{"formula": "Sc₈As₃Te₄S", "sg": "R3̄m", "xc": "DFT-r2SCAN", "density of states within about 0.4 eV of the Fermi level [states/eV per atom]": 0.471}
{"formula": "PtCo₂Ti", "sg": "P4₂/mmc", "case": "Sc_Ti center, 1 out of 8", "xc": "v2-sregTM", "density of states within about 0.4 eV of the Fermi level [states/eV per atom]": 0.749, "spin polarisation near the Fermi level [%]": -57.72, "net spin moment of the cell [μB]": 14.85, "largest spin moment on one atom [μB]": 1.218}
{"formula": "Zn₈Ru₃Y₃", "sg": "C2/m", "case": "Mn_Ru center (8-fold site), 1 out of 6", "xc": "DFT-PBEsol", "density of states within about 0.4 eV of the Fermi level [states/eV per atom]": 0.628, "spin polarisation near the Fermi level [%]": 0.74, "net spin moment of the cell [μB]": 1.691, "largest spin moment on one atom [μB]": 2.415}
{"formula": "InSr₂", "sg": "P31m", "case": "Hg_In center (6-fold site), 1 out of 9", "xc": "DFT-PBEsol", "density of states within about 0.4 eV of the Fermi level [states/eV per atom]": 0.958}